First-principles data

We ran r²SCAN on the V$_{Y}^{0}$ defect in hexagonal YGaO$_{3}$ (P6$_{3}$cm) (yttrium-rich environment, lattice site 4b: x/a = 1/3, y/b = 2/3, z/c = 0.04) and found that its formation energy of the unrelaxed defect is 15.90 eV and its variation of the total magnetic moment is 1 Bohr magnetons. When the Ba$_{7}$B$_{4}$S$_{13}$(010) surface (C2/c) (outermost layer S, subsurface 2 S) is calculated with r2SCAN+rVV10, the computed surface band gap is 2.35 eV. We ran HSE06 on the C$_{La}$ defect in A-type lanthana (remark: C_La(-3) can rearrange into a lower defect; C_La can rearrange into a lower defect; the host may rearrange around C_La(-3)) and found that its (+/3−) transition level above the valence band is 4.03 eV and its (+/3−) transition level below the conduction band is 1.27 eV. When a nearest-neighbor Cu$_{Zn}$–Si$_{Zn}$ pair in zinc oxide is calculated with HSE06, the total magnetic moment in charge state +2 is 1 Bohr magnetons and the total magnetic moment in charge state +1 is 0 Bohr magnetons. We ran DD-RSH-CAM on the H$_{i}$ defect in sulvanite copper niobium sulfide (P-43m) (remark: further charges may be stable) and found that its (+/−) transition level above the valence band is 2.07 eV and its (+/−) transition level below the conduction band is 1.16 eV. When the BaIrSn$_{3}$(001) surface (I4mm) (outermost layer a half layer of Ba, subsurface Sn and, on the other side, outermost layer a half layer of Ba, subsurface Ir) is calculated with r²SCAN, the surface energy γ̄ (mean of top and bottom surfaces) is 1.04 J/m2 and the average isotropic surface stress (positive = tensile) is 0.3 N/m. When the Fe$_{Mg}$ defect in BaMg$_{2}$Bi$_{2}$ (P-3m1) is calculated with r2SCAN+rVV10 with HSE06 band edges, the number of unpaired electrons per defect of charge +1 is 5, the number of unpaired electrons per defect of charge 0 is 4 and the number of unpaired electrons per defect of charge -1 is 3. When the RbCdZrF$_{7}$(110) surface (Cmcm) (outermost layer a half layer of Rb, subsurface F, from the bulk band edges) is calculated with r²SCAN, the ionization potential is 8.5 eV. When the NiSi$_{64}$(100) surface (P-43m) (outermost layer 8 Si, subsurface 8 Si, 8 Si, 8 Si, 8 Si, 8 Si and NiSi$_{8}$, from the bulk band edges) is calculated with HSE06, the CBM depth below vacuum is 4.8 eV. We ran r²SCAN on the V$_{Bi}^{0}$ defect in SrBi$_{2}$O$_{6}$ (P-31m) (Bi-rich limit) and found that its defect formation energy is 7.2 eV. We ran HSE06 on the V$_{Be}$ defect in La$_{3}$BeAlS$_{7}$ (P6$_{3}$) (remark: further charges may be stable) and found that its (4+/2+) transition level above the valence band is 0.58 eV, its (4+/2+) transition level below the conduction band is 2.43 eV, its (2+/0) transition level above the valence band is 0.93 eV, its (2+/0) transition level below the conduction band is 2.08 eV, its (0/2−) transition level above the valence band is 1.27 eV and its (0/2−) transition level below the conduction band is 1.74 eV. When the BaAu$_{5}$(0001) surface (P6/mmm) (outermost layer 3 Au, subsurface BaAu$_{2}$) is calculated with r²SCAN, the work function φ is 4.7 eV.